First-principles data

At the PET-OMat-S (machine-learned potential) level, TaW2Mo2C5 (P3m1) (P3m1 order with 20% unlike pairs) shows an energy relative to the P3m1 ordering with 7% unlike pairs of -0.626 meV/atom. At the r2SCAN+rVV10 level, W2SeTe3 (No. 164) (remark: doubtful: it includes the strain energy of another functional's geometry) shows an energy relative to the P3m1 ordering with 7% unlike pairs of 1.106 meV/atom.